Computed values

r²SCAN+D4 predicts that beta-quartz O2Si has an energy relative to the P41212 structure of -2.54 meV/atom.
Experimentally, FeVO3 (phase not stated) has a saturation moment per atom of 0.03 μB (4.2 K, at 11 kG, weak net moment, vibrating coil magnetometer). HSE06 gives FeVO3 [R3c] a magnetic moment of 0.60 μB/atom.
PBE gives Ga3InO6 [Cm] (uniaxial strain ∥ [100]: -3%) a lattice constant a of 12.42 Å, a lattice constant b of 3.205 Å, a lattice constant c of 6.066 Å, a density of 5.927 g/cm³, a mean distance to the nearest neighbour of 1.905 Å and a shortest distance from O to its first shell of neighbours of 1.845 Å.
HSE06 predicts that Mg2SSe [P3m1] has a theoretical smallest direct gap of 3.895 eV.
PBEsol gives AsGaLa2Pd2 [Imm2] a volume of 22.3 Å³/atom.
PBE+U gives FeMnO4V [C2/c] a lattice constant a of 8.353 Å, a lattice constant b of 8.410 Å, a lattice constant c of 6.184 Å and a β of the conventional cell of 132.3 °.
Experiment gives AgO3Ta (perovskite type) a density of 9.244 g/cm³ (X-ray cell volume). r2SCAN predicts that pyrochlore AgO3Ta has a lattice constant a of 10.42 Å, a density of 7.916 g/cm³, a mean distance to the nearest neighbour of 2.107 Å, a shortest distance from O to its first shell of neighbours of 1.973 Å and a longest distance from O to its first shell of neighbours of 1.973 Å.
PBEsol gives Ga2B3P5 [Imm2] (+2.4% uniaxial strain along [001], other dimensions held) (remark: doubtful: the gap is so narrow that the bands may be inverted) an electron effective mass of 0.33 m_e.